First-principles data

compound	symmetry	system	functional	remark	result
Sc8C2Bi3Pb	Amm2, No. 38	-	DFT-PBEsol	doubtful: it relaxed to a cell whose proportions differ from the given one's by over 8%	density of states within about 0.4 eV of the Fermi energy 0.673 states/eV per atom; ΔH_mix relative to Sc4CPb2 (I4/mmm) and Sc4CBi2 (I4/mmm) -4.569 meV/atom
KLi6BiO6 (potassium lithium bismuth oxide)	R-3m, No. 166	neutral lithium vacancy, 28-atom simulation cell	HSE12s	-	calculated largest eigenvalue gap in the neighborhood of the Fermi level 2.768 eV; calculated highest occupied to lowest unoccupied eigenvalue gap 0.000 eV; net spin magnetisation per cell 1 μB; max. atomic spin moment m_s 0.177 μB